First-principles data

At the DFT-PBE level, HgCd₃Se₂Te₂ (Pmm2) (-1% (001) biaxial strain) shows a strain energy of 0.810 meV atom⁻¹ and a ⟨σ∥⟩ (tension positive) of -0.395 GPa.